Simulation summary

Au2TaTi2N2(0001) surface (space group #194); r²SCAN (remark: on (0001), next to Au); barrier to splitting gaseous H2 in r2SCAN: 0.87 eV; transition-state energy for splitting H2 in r2SCAN: 0.87 eV; energy of H2's fragments side by side in r2SCAN: 0.75 eV
TiMg6O8(311) surface (space group #225); the study of a molecule's splitting in DFT (r²SCAN, on a path from the gas that only a learned potential relaxed) (remark: on (311)); barrier to splitting gaseous H2 in r2SCAN: 0 eV
Pb2Sc3N2(0001) surface (space group #164); r²SCAN (remark: on (0001), next to Pb); barrier to splitting gaseous H2 in r2SCAN: 1.44 eV; transition-state energy for splitting H2 in r2SCAN: 1.44 eV; energy of H2's fragments side by side in r2SCAN: 0.92 eV
Ti4PdZnGa10 (space group P4/mmm), (221) surface; r²SCAN (remark: on (221), with the saddle 0.01 eV below the gas); barrier to splitting gaseous H2 in r2SCAN: 0 eV
Hf2NiSi4SbTe (space group Cmmm), (010) surface; r²SCAN (remark: on (010), next to Hf and Sb); barrier to splitting gaseous H2 in r2SCAN: 1.42 eV; transition-state energy for splitting H2 in r2SCAN: 1.42 eV; energy of H2's fragments side by side in r2SCAN: 1.10 eV
Pr5In2As4 (space group I4/mmm), (001) surface; r²SCAN (remark: on the Pr side of (001), next to Pr); barrier to splitting gaseous H2 in r2SCAN: 0.83 eV; barrier to splitting adsorbed H2 in r2SCAN: 0.98 eV; transition-state energy for splitting H2 in r2SCAN: 0.83 eV
Sr3Si2C12(0001) surface (space group #187); r²SCAN (remark: on the Sr side of (0001), nearest to Sr); barrier to splitting gaseous H2 in r2SCAN: 0.23 eV; transition-state energy for splitting H2 in r2SCAN: 0.23 eV
SnGaRuLi(111) surface (space group #216); r²SCAN (remark: on the second side of (111), nearest to Ru); barrier to splitting gaseous H2 in r2SCAN: 0.35 eV
Cu11NiGe4(010) surface (space group #11); r²SCAN (remark: on (010), nearest to Ni); barrier to splitting gaseous H2 in r2SCAN: 0.06 eV
Hg3Nb3Ta6N4(0001) surface (space group #162); r²SCAN (remark: on (0001), nearest to Hg and Nb); barrier to splitting gaseous H2 in r2SCAN: 1.22 eV; transition-state energy for splitting H2 in r2SCAN: 1.22 eV
ZnRhLiGe(111) surface (space group #216); r²SCAN (remark: on the Zn side of (111), nearest to Rh); barrier to splitting gaseous H2 in r2SCAN: 0.47 eV; transition-state energy for splitting H2 in r2SCAN: 0.47 eV
ordered Rh2ZnSn0.5Ge0.5(112) surface (space group #123); r²SCAN (remark: on (112), nearest to Rh); barrier to splitting gaseous H2 in r2SCAN: 0.02 eV
Nb3Si5As(001) surface (space group #5); r²SCAN (remark: on the NbSi2 side of (001), with the saddle 0.23 eV below the gas); barrier to splitting gaseous H2 in r2SCAN: 0 eV
SrTiN2 (space group P4/nmm), (001) surface; r²SCAN (remark: on (001), nearest to N and Sr); barrier to splitting gaseous H2 in r2SCAN: 0.07 eV; transition-state energy for splitting H2 in r2SCAN: 0.07 eV
ordered Mg2.5Zn0.5NiSbTe2(0001) surface (space group #160); r²SCAN (remark: on the first side of (0001), with the saddle 0.56 eV below the gas); barrier to splitting gaseous H2 in r2SCAN: 0 eV
Mg9NiAu6 (space group Pm-3m), (110) surface; r²SCAN (remark: on the Mg5NiAu2 side of (110), nearest to Ni); barrier to splitting gaseous H2 in r2SCAN: 0.08 eV; transition-state energy for splitting H2 in r2SCAN: 0.08 eV
V4RhS8(01-1) surface (space group #2); r²SCAN (remark: on (01−1), next to S and V); barrier to splitting gaseous H2 in r2SCAN: 1.03 eV; barrier to splitting adsorbed H2 in r2SCAN: 1.16 eV; transition-state energy for splitting H2 in r2SCAN: 1.03 eV; energy of H2's fragments side by side in r2SCAN: 0.86 eV
Mg2GeO4 (space group Pnma), (010) surface; r²SCAN (remark: on (010), next to Mg and O); barrier to splitting gaseous H2 in r2SCAN: 0.68 eV; barrier to splitting adsorbed H2 in r2SCAN: 0.87 eV; transition-state energy for splitting H2 in r2SCAN: 0.68 eV; energy of H2's fragments side by side in r2SCAN: 0.61 eV
SnRh2ZrSb2(001) surface (space group #115); r²SCAN (remark: on (001), with the saddle 0.20 eV below the gas); barrier to splitting gaseous H2 in r2SCAN: 0 eV
ReLaBa2O6(112) surface (space group #12); r²SCAN (remark: on (112), with the saddle 0.01 eV below the gas); barrier to splitting gaseous H2 in r2SCAN: 0 eV